First-principles data

When the reaction Ru(tmm)(CO)3 → Ru(tmm)(CO)2* + CO* (Ru(tmm)(CO)3 = tricarbonyl(trimethylenemethane)ruthenium) at a full inhibitor layer of diethyl disulfide (bound by Et2S2 → 2 C2H5S*; 2.8 per nm²), less one molecule per cell, on clean TiN (100) facet (lateral cell area 1.78 nm², under 10 Pa of gas) is calculated with transition-state theory on r²SCAN+rVV10 (remark: not checked against measurements; a higher saddle may lie on the way; no saddle was found; other bonds change too; the product can fall back, so it assumes a further step that takes 1 s; the products lie above the transition state; with estimated vibrations), the log10 of the net rate per site in s⁻¹, ignoring competing reactions (150 °C) is -21.9, the log10 of the net rate per site in s⁻¹, ignoring competing reactions (250 °C) is -20.3 and the log10 of the net rate per site in s⁻¹, ignoring competing reactions (350 °C) is -19.2. When the reaction SiH2Cl2 → SiH2Cl* + Cl* (with one of the surface's OH pulled off it and onto the Si, so that the unit has no bond to the surface) on a-Al2O3 with a surface OH coverage of 7.2 per nm² (1.11 nm² supercell) is calculated with ωB97M-V//r²SCAN+rVV10 (remark: not checked against measurements; a product has no bond to the surface, and might desorb; one patch of a glass that a learned potential made; other bonds change too; the slab has a lower form), the reaction energy (from the separated reactants to the adsorbed products) is -1.04 eV. We ran transition-state theory on rev-vdW-DF2//r²SCAN+rVV10 on the reaction MoO2Cl2 → MoO2Cl* + Cl* at a full inhibitor layer of aniline (bound by aniline + OH* → C6H6N* + H2O; 3.3 per nm²) on hexagonal La2O3(0001) surface with a hydroxyl density of 10.0 OH/nm² (lateral cell area 1.20 nm², under 10 Pa of gas) (remark: not checked against measurements; from a constrained structure, not a true saddle; the constraint may raise the top; the slab has a lower form; the surface has many forms, and lower ones may exist; with estimated vibrations) and found that its log10 of the rate constant of the reaction from the adsorbed state in s⁻¹ (400 °C) is 5.1. When the reaction Ru(EtCp)(dmpd) → C14H19Ru* + H* (by C-H scission; Ru(EtCp)(dmpd) = (2,4-dimethylpentadienyl)(ethylcyclopentadienyl)ruthenium) on bare C54-TiSi2(001) (1.57 nm² cell, gas at 10 Pa) is calculated with transition-state theory on rev-vdW-DF2//r²SCAN+rVV10 (remark: this method missed its lab check on sticking probabilities; a higher saddle may lie on the way; the slab has a lower form; with estimated vibrations), the log10 of the reaction probability per collision (250 °C) is 0.0.